DFT results

Ta₂VC₂Si [I4mm, #107] / MS0 / density of states within about 0.2 eV of the Fermi level 0.338 states/eV per atom
Fe-Co-Pt compound Fe₂Co₃Pt [P4mm, #99] / DFT (r2SCAN) / density of states within about 0.2 eV of the Fermi level 0.808 states/eV per atom / spin polarisation near the Fermi level -69.67 % / largest spin moment on one atom 3.134 μB